Crystal & Space group & System & Method & Remark & Result \\
\hline
Si(100)-(2×1), with one H on each dimer atom & - & reaction Si-H* + SiH3(NMe2) → Si-SiH3* + HNMe2 (ligand exchange on a hydrogen-ended surface), 1.18 nm² cell & HSE06-D3(BJ)//r²SCAN+rVV10 with a ωB97M-V cluster correction & not checked against measurements & E_act (adsorbed reactants → TS) 1.03 eV; E_TS relative to the separated reactants 0.57 eV; E_a,rev (from adsorbed products) 0.75 eV; overall barrier for reaction and desorption, taken as the largest uphill energy difference from any earlier to any later state 1.03 eV \\
the reaction AlH(Me-amd)* → Al(Me-amd)* + H* on Al/Cu-terminated θ-CuAl2(101) & - & Me-amd: N,N'-dimethylacetamidinate & harmonic transition-state theory on optB88-vdW//rev-vdW-DF2 & the same calculation in rev-vdW-DF2 missed its lab check on barriers & log10 of the forward rate constant in s⁻¹ at 200 °C 8.9; log10 of the forward rate constant in s⁻¹ at 300 °C 9.5; log10 of the forward rate constant in s⁻¹ at 400 °C 9.9; log10 of the reverse rate constant in s⁻¹ at 300 °C, per site at unit coverages 9.8 \\
MgO & Fm-3m & V_Mg-Ti_Mg, charge +1, spin 1/2, about Cs symmetry, nucleus: O with 5 Mg at 2.01 to 2.07 Å, 3.06 Å from the atom with the most spin, mean of 2 alike & PBEsol on HSE06 geometries & HSE06, which gave the structure, may spread the hole too far & isotropic hyperfine parameter a for ¹⁷O -2.56 MHz; ¹⁷O anisotropic HFCC A_aniso (A∥ = A_iso + 2A_aniso) -9.71 MHz; ¹⁷O NQCC 1.03 MHz; local spin population from Voronoi analysis 0.064 electrons \\
a-InGaZnO4 (6.9 OH/nm²) & - & band of the O-H stretch of weakly hydrogen-bonded OH bonded to Ga and In (one mode per cell) at the reacting site after the step O-H* + Si(OEt)4 → O-Si(OEt)3* + EtOH, cell covering 1.2 square nanometres & r²SCAN+rVV10 & one small patch, and a learned potential made the glass; the product may have lower forms & ⟨d⟩ of the stretching bonds 0.967 Å; Cartesian IFC between the bonded atoms in the bond direction 47.8 eV/Å²; HB length (H...C) 2.53 Å \\
zinc-blende AsGa & - & H_i-V_Ga, total magnetization (μB): 1 for q = -1, 0 for q = -2 & HISS & this method missed its lab check & E(−/2−) - E_VBM 0.66 eV; E_CBM - E(−/2−) 1.06 eV \\
fluorinated m-HfO2(-111) (18.3 F/nm²) & - & one impact of a neutral 25 eV Cl atom, normal incidence, aimed 0.1 Å from the highest Hf atom, on a line passing 0.54 Å from an F 1.8 Å above the top and 0.10 Å from an Hf at the top, slab at 0 K & r²SCAN+rVV10 on r²SCAN geometries & not checked against measurements; one trajectory, not a mean & irreversible energy change: relaxed slab with the Cl and all ejecta at rest, over the untouched slab and the free projectile 2.71 eV \\
corundum (Al2O3) & - & V_O-Mg_Al, total magnetization (μB): 0 for q = +1, 1 for q = 0 & r2SCAN meta-GGA & such barriers missed their lab check, and real ones can be far lower & Marcus barrier height for electron trapping at the defect with charge +1 1.04 eV; ΔE_b for hole capture, q = 0 (classical, from potential energy curves along the configuration coordinate) 0.43 eV; Marcus hole-capture barrier, q = 0 0.37 eV \\
SiO2(101) (α-cristobalite, 4.9 single silanols/nm²) & - & band of the O-H stretch of weakly hydrogen-bonded OH bonded to Si (2 modes per cell) at the reacting site before the step O-MoCl4* + BEt3 → O-MoEtCl3* + BEt2Cl (earlier: MoCl5 binds at O-H and loses Cl as HCl), cell covering 1.6 square nanometres & r²SCAN+rVV10 & such values missed their lab check in r2SCAN+rVV10 & harmonic frequency ω of the band's lowest-frequency mode 3677 cm⁻¹; highest harmonic frequency in the band 3696 cm⁻¹ \\
the aqueous cleavage of the Si-O bond of Si(CH3)(OH)2-OSiH3 (a cluster model of a low-k organosilicate) by HF & - & no further explicit waters, etchant at 1 mol/L, associative path & ωB97M-V/C-PCM//B3LYP-D4 & this method missed its lab check & free energy of activation ΔG_act (25 °C, max. rise from reactants or any prior minimum) 102.0 kJ/mol; log₁₀(k_TST/s⁻¹) per bond (25 °C, [etchant] = 1 M) -5.1 \\
CZr & Fm-3m & Ti_Zr & r2SCAN meta-GGA & - & QTAIM atomic charge q(Ti) 1.80 e; atomic magnetic moment of titanium 0 μ_B; Ω_rel -5.3 Å3; d_min(Ti-C) 2.30 Å \\
Rh(111) with no preadsorbed species & - & band of the rock of CH3 bonded to C (mixed with the twist of CH2 bonded to C and Rh; the 4th highest in wavenumber of 4 such; one mode per cell) at the reacting site after the step ZnEt2 → ZnEt* + Et*, cell covering 1.0 square nanometres & GGA-PBEsol & such values missed their lab check in r2SCAN+rVV10; the product may have lower forms & ω_harm 801 cm⁻¹ \\
MgZnO2 (Pmc2₁) with 12.5% Sb substitution for Mg (2.6×10²¹ cm⁻³) & - & chemically ordered alloy, supercell of neutral dopants, lattice constants from undoped r2SCAN, m dopant site, SOC not included & r2SCAN meta-GGA & not checked against measurements; the host is distorted throughout the cell; another form is close in energy, and other methods may prefer it & calculated average energy of the spin-majority Sb p gap state, referenced to the valence-band maximum 2.97 eV; calculated lowest energy of the majority-spin Sb p-like state in the forbidden gap, measured from the valence-band maximum 2.89 eV; calculated upper edge of the majority-spin Sb p in-gap level relative to the VBM 3.04 eV; electron occupancy of the spin-up (majority) Sb p level in the gap 100 %; Sb site projection of the spin-majority Sb p-derived gap state 50 % \\
Al3Ni2 & P-3m1 & C at a vacancy of Ni near Ni on Al's site, replacing a single Al atom at Wyckoff position 2d & PBEsol + defect scattering theory & not checked against measurements; another form has nearly the same energy & average residual resistivity per at.% over crystal directions, dilute limit 27.1 μΩ cm per at.% \\
2H-WS2 & P63/mmc & C on S's site next to a vacancy of W, 2H polytype, at the measured lattice, charge 0, C1 symmetry, atom: the defect's C, with 3 S and 2 W as neighbours & r2SCAN meta-GGA & - & Einstein wavenumber ν̃_E in the stiffest direction with the remaining atoms held fixed 767 cm⁻¹; Einstein wavenumber along the intermediate principal axis (all other atoms fixed) 708 cm⁻¹; Einstein wavenumber along the softest principal axis (all other atoms fixed) 475 cm⁻¹ \\
bare Si0.5Ge0.5(100), with buckled dimers (p(2×2)) & - & surface Ge atom (bonded to Si and 2 Ge, and to O of the adsorbate; 0.6 Å below the adsorbate-free surface's top heavy atom) beside intact adsorbed O2, coverage 0.82 per nm² & r²SCAN ΔSCF on r²SCAN+rVV10 geometries & one random arrangement of the alloy; a 3p hole stands in for the 3d one; at best metastable, as a reacted form is lower & BE(Ge 3d5/2) relative to E_vac of the surface prior to adsorption (single-line experimental calibration) 34.30 eV; germanium 3d5/2 core-electron binding energy shift (ΔCEBE) from the same level in the substrate 0.38 eV; Ge 3d5/2 CLS in the initial-state approximation, relative to the substrate peak 0.26 eV; core-hole screening contribution to the Ge 3d5/2 BE shift relative to the substrate signal 0.12 eV \\
heavily tin-doped AlSb (F-43m, 1.1×10²¹ dopant atoms/cm³ on 6.25% of the aluminum sites) & - & periodically arranged neutral impurities, cell dimensions from r2SCAN+rVV10 for the undoped crystal, no spin-orbit interaction & HSE06 on r²SCAN geometries & not checked against measurements; its carriers are neither clearly free nor bound & L-valley energy relative to the conduction band minimum in the undoped host 0.191 eV; Γ-valley energy relative to the conduction band minimum in the undoped host 0.524 eV \\